DFT results

At the r2SCAN+rVV10 level, Rb$_{4}$Sn$_{2}$Te$_{7}$ [C2] shows a K$_{0}$ of 13 GPa.

At the r2SCAN+U+rVV10 level, vanadium dioxide fluoride [P2$_{1}$/c] shows a net magnetization of 0.00 μB/atom.

At the HSE level, K$_{3}$NaO$_{6}$Sn$_{4}$ [R3] shows an E$_{f}$ of -1.40 eV per atom.

According to GGA-PBEsol, Hf$_{2}$LaN$_{3}$ [Immm] has a volume of 14.0 Å3/atom.

According to HSEsol, Ag$_{15}$Cd$_{8}$CuGe$_{8}$Se$_{32}$ [P1] has a volume of 25.5 Å3/atom.

According to r²SCAN, the (110) surface of HgIn2SnS6 [I41/amd] has an E$_{surf}$ of 0.36 J/m^2.

At the r²SCAN level, the GaO$_{2}$V(0001) surface [R$\bar{3}$m] shows a work function of 4.27 eV.

According to r²SCAN, the GaInS$_{3}$(11$\bar{2}$0) surface [P6$_{1}$] has an E$_{surf}$ of 0.44 J/m^2.

At the r2SCAN+rVV10 level, BaBi$_{24}$Pd$_{7}$Rh [R3] shows a volume of 29.0 Å3/atom.

According to r²SCAN, Ag$_{7}$Pd [Fm$\bar{3}$m] has an E$_{f}$ of -0.04 eV per atom.

At the r²SCAN level, Ca$_{4}$I$_{12}$LiNaRb$_{2}$ [C2/m] shows a D$_{calc}$ of 3.53 g/cm^3, an energy above the lowest-energy combination of other phases of 16 meV atom⁻¹ and an E$_{coh}$ of 3.12 eV per atom.

At the r²SCAN level, Hf$_{4}$Hg$_{3}$N$_{2}$Pb [P$\bar{3}$m1] shows an E$_{f}$ of -0.79 eV per atom.

At the r2SCAN, against HSE06's band edges level, Ga substituting for Ge (Ga_Ge) in AgGeInS4 [I-4, no. 82] shows a donor ionisation energy (E$_{C}$ − E$_{D}$) of 2.23 eV, an acceptor charge transition level referenced to the VBM of 0.57 eV, an ionization energy of the deepest defect level, measured from the nearer band edge of 0.57 eV, a photon energy at the acceptor emission maximum of 1.78 eV and a classical energy barrier to non-radiative capture at the defect of 3.21 eV.

According to r²SCAN, AuFe$_{5}$Mn$_{2}$N$_{7}$ [R3m] has a net magnetization of 0.00 μB/atom.

At the r²SCAN level, a neutral carbon monovacancy in CGaTiV [P6$_{3}$mc] (C-rich conditions) shows an E$_{form}$ of 3.23 eV.

According to r²SCAN, a neutral oxygen monovacancy in InO$_{14}$Pb$_{3}$Ru$_{4}$ [C2] (O-rich conditions) has an E$_{form}$ of 1.31 eV.

As measured, Ga2S3 (Cc) has a cohesive energy of 3.92 eV per atom (heats of formation). As measured, Ga2S3 (β) has a density of 3.63 g/cm³ (300 K). According to r2SCAN+rVV10, Ga2S3 [P63cm] has a D$_{calc}$ of 2.82 g/cm^3, an energy above the lowest-energy combination of other phases of 35 meV atom⁻¹ and an E$_{coh}$ of 3.84 eV per atom.

At the r2SCAN+rVV10 level, Ca$_{3}$Mg$_{2}$O$_{3}$Ru [P4/nmm] shows a net magnetization of 0.00 μB/atom.

According to BEEF-vdW, on RPBE's structures, the AsHfSi(001) surface [I4/mmm] has an adsorption energy ΔE_H calculated with the BEEF-vdW functional of -0.37 eV.

According to HSE, AgAlCuGaTe$_{4}$ [I$\bar{4}$] has an E$_{f}$ of -0.45 eV per atom.

At the HSE level, GaMg$_{2}$N$_{4}$P [Pmn2$_{1}$] shows a smallest vertical energy difference, up to 5 eV, between the electron band and the next band near the conduction band edge in HSE06 of 1.41 eV.

At the r2SCAN+rVV10 level, BaGa$_{4}$La$_{3}$ [Pmm2] shows a net magnetization of 0.00 μB/atom.

According to r²SCAN, NiO$_{3}$V [Cmcm] has an average surface energy of the equilibrium crystal shape of 0.81 J/m^2, a fraction of the Wulff shape covered by the predominant {hkl} family of 39 %, a particle flatness (Wulff model) of 1.09, a Wulff shape elongation of 1.24, an equilibrium crystal shape (ECS) sphericity Ψ of 0.92 and an energy of formation for a particle 5 nanometres in size of -1.913 eV per atom.

At the r²SCAN level, Au$_{24}$Ba$_{11}$CsTh$_{4}$Zn$_{8}$ [Cmmm] shows a K$_{0}$ of 53 GPa.